- NaInGe2N4(010) surface (Pc), against: water: r2SCAN meta-GGA semilocal ionisation energy 5.21 eV, semilocal electron affinity 3.47 eV
- KGaOS (Cmcm): r²SCAN+rVV10 energy of formation -1.65 eV per atom
- Ta17Se4S3 (Pm): r2SCAN meta-GGA density 13.28 g/cm³, cohesive energy 6.87 eV/atom, states at Fermi level 0.494 per eV per atom
- TlPrS2 (R-3m): HSE06 hybrid DFT (remark: 4f levels left out) calculated least direct gap 2.96 eV, calculated band gap with spin-orbit coupling 2.14 eV
- Li7Ti12CuB32Cl (R3m): r2SCAN meta-GGA bulk modulus 101 GPa
- olivine-type CaYGaO4: HSE06 hybrid DFT calculated band gap 5.13 eV
- Ca3SnBr8 (R-3m): r²SCAN+rVV10 net moment 0.00 μB per atom
- Ta4GaC3 (P63/mmc): r2SCAN meta-GGA volume 12.7 Å³ per atom
- NbVO5 (P4/n): r²SCAN+U+rVV10 energy of formation -2.64 eV per atom
- Bi5Te6 (Cm): r²SCAN+rVV10 net moment 0.00 μB per atom
- Y2Mn2O7 (Fd-3m): HSE06 hybrid DFT calculated band gap 2.71 eV
- LaNi2In2 (C2/m): r2SCAN meta-GGA density 7.85 g/cm³, energy above competing phases -8 meV/atom, cohesive energy 4.05 eV/atom, states at Fermi level 0.56 per eV per atom
- LiNiVO4 (P4122): r²SCAN+U (remark: the magnetic order is undecided) net moment 0.29 μB per atom
- AlRhF6(01-12) surface (R-3): r2SCAN meta-GGA surface energy 0.88 J/m²
- LaTaO4 (I41/a): HSE06 hybrid DFT calculated least direct gap 6.53 eV, calculated band gap with spin-orbit coupling 6.35 eV
- Hf6Pd16Al7 (Fm-3m), (110) surface: r2SCAN meta-GGA surface energy 1.70 J/m²
- α-AlF3 (R-3c), (11-20) surface: r2SCAN meta-GGA surface energy 1.12 J/m²
- TlSbO3 (Fd-3m): r²SCAN+rVV10 energy of formation -1.38 eV per atom
- Fe3Pd(211) surface (Fm-3m): r2SCAN meta-GGA work function 4.25 eV
- BaIr2In9 (P6/mmm), neutral indium vacancy, In-rich chemical potentials: r2SCAN meta-GGA defect formation energy 0.99 eV
- Os2TiSi (Fm-3m): r²SCAN+rVV10 bulk modulus 305 GPa
- Ba2In2B3N3 (P321): r2SCAN meta-GGA density 4.77 g/cm³, energy above competing phases 190 meV/atom, cohesive energy 5.05 eV/atom, states at Fermi level 0.38 per eV per atom
- Mg3AsN (P63/mmc): r2SCAN meta-GGA volume 15.2 Å³ per atom
- BaSrRu4As4(001) surface (P4/mmm): r2SCAN meta-GGA ionization potential 1.32 eV
- NaNi34Zn23GaGe5(001) surface (Cmmm): RPBE (remark: on the NaNi6Ge side of (001), next to Ni) barrier to splitting adsorbed CO2 in RPBE 0.75 eV
- ScGaN2 (Pna21): r2SCAN meta-GGA shear modulus 60 GPa, Young's modulus 160 GPa
- GaTeI (Pnma), zinc dopant on a gallium site: the study of a defect (r²SCAN+rVV10, along one configuration coordinate) defect's Huang-Rhys factor 33.3
- Zr3Ni (Pnma): r2SCAN meta-GGA density 6.85 g/cm³, energy above competing phases 27 meV/atom, cohesive energy 5.63 eV/atom, states at Fermi level 0.78 per eV per atom
- K2CdO2 (Pbcn): NEVPT2 energy of Co²⁺'s ⁴T1(F) band 0.87 eV, energy of Co²⁺'s ⁴T1(P) band 2.50 eV
- Rb2SnF4 (Pnma): r2SCAN meta-GGA volume 20.2 Å³ per atom
- Cs3BSe3 (R-3c): r2SCAN meta-GGA volume 41.8 Å³ per atom
- PbCu16Si7O24 (Pm): B3LYP largest atomic moment 0.54 μB, magnetisation 0.00 T, lead of parallel spins over the best other order -4 meV per magnetic atom